First-principles data

We ran LDA on GaPdSn [F-43m] and found that its density of states within about 0.2 eV of the Fermi level is 0.347 states/eV per atom and its mean Fermi velocity is 10.64 10⁵ m/s.